Calculated properties

Task: estimate the r²SCAN+rVV10 result for LiMg4GaO6 [Cmmm].
Answer: net spin moment 0.0 μ_B/atom

Q: What does DFT-r2SCAN give for a neutral vacancy on the C sublattice in ZrNb2C2 [Fddd]?
A: The vacancy-induced Δμ_tot is 0.00 Bohr magnetons.

Task: estimate the DFT-PBEsol result for Ti5B6 [Cmmm].
Answer: ρ 4.67 g cm⁻³, signed distance to the hull of all other phases (positive above) 3 meV atom⁻¹ and total density of states (TDOS) at EF 0.39 per eV per atom

Q: What does r²SCAN+rVV10 give for KTbCl4 [P4/nbm]?
A: The ρ is 3.68 g cm⁻³ and the signed distance to the hull of all other phases (positive above) is 124 meV atom⁻¹.

Task: estimate the r²SCAN+rVV10 result for Ba2SnSe3F2 [Pnma].
Answer: K0 43 GPa

Task: estimate the r²SCAN+rVV10 result for the (20-1) InTeI surface [P2_1/c].
Answer: specific surface energy 0.2 J/m2

Task: estimate the DFT-r2SCAN result for HgZr4N3 [R-3m].
Answer: cell volume per atom 15 A^3/atom

Task: estimate the r²SCAN+rVV10 result for TiVGa6 [P4/mmm].
Answer: ρ 7.28 g cm⁻³, signed distance to the hull of all other phases (positive above) 31 meV atom⁻¹, E_coh per atom 3.82 eV per atom and total density of states (TDOS) at EF 0.25 per eV per atom

Task: estimate the DFT-r2SCAN result for VRu4Ge3 [Im-3m].
Answer: maximum atomic magnetic moment μ_max 0.80 Bohr magnetons, volume magnetization μ0M 0.07 T, modulus of the electron spin polarization P(EF) 59 % and energy by which FM order is favored over the best competing order 15 meV per magnetic atom

Q: What does DFT-r2SCAN give for La2Cu2Pb [Cmmm]?
A: The K0 is 61 GPa.

Task: estimate the DFT-r2SCAN result for the (102) ThMo2O8 surface [P4/mcc].
Answer: ionization energy 7.9 eV

Task: estimate the DFT-r2SCAN result for the (210) TbIr2P surface [Pnma].
Answer: workfunction 4.0 eV

Task: estimate the DFT-r2SCAN result for TlRh3O6 [Cmcm] (remark: the magnetic order is undecided).
Answer: maximum atomic magnetic moment μ_max 0.09 Bohr magnetons, volume magnetization μ0M 0.04 T, modulus of the electron spin polarization P(EF) 40 % and energy by which FM order is favored over the best competing order 2 meV per magnetic atom

Task: estimate the r²SCAN+rVV10 result for MgInAlSnSb4 [P222].
Answer: ρ 4.86 g cm⁻³, signed distance to the hull of all other phases (positive above) 26 meV atom⁻¹ and E_coh per atom 3.03 eV per atom

Q: What does DFT-r2SCAN give for L12 CoNi3 [Pm-3m]?
A: The computed Eg is 0.0 eV.

Q: What does DFT-r2SCAN give for B2AsP [Pna2_1]?
A: The net spin moment is 0.0 μ_B/atom.

Task: estimate the DFT-HSE06 result for Ba5Nb2O9(O2) [Cmcm].
Answer: computed minimum direct energy gap 4.13 eV and computed SOC-corrected band gap 4.10 eV

Task: estimate the r²SCAN+D4 result for CdP2O6N2H6 [P3].
Answer: ρ 3.12 g cm⁻³ and signed distance to the hull of all other phases (positive above) 12 meV atom⁻¹

Task: estimate the DFT-r2SCAN result for CuAl3PN5 [P-42_1m].
Answer: formation energy per atom -1.1 eV per atom

Task: estimate the HSE06 with spin-orbit coupling result for ordered LiInTe0.5Se1.5 [Pm].
Answer: computed Eg 0.5 eV

Q: What does DFT-r2SCAN give for PdGa2Ir3O12 [Cmmm]?
A: The cell volume per atom is 10 A^3/atom.

Task: estimate the the study of doping limits (r²SCAN+rVV10, against HSE06's band edges) result for Nd2Se2S [Pnma].
Answer: p-type doping limit above the VBM -0.10 eV and n-type Fermi-level pinning position below the conduction band edge -1.47 eV

Q: What does DFT-r2SCAN give for Ge2Si17 [R3]?
A: The optical dielectric constant calculated with r2SCAN is 11.98.

Q: What does r²SCAN+rVV10 give for ZnIn2GeN4 [I-42m]?
A: The formation energy per atom is -0.2 eV per atom.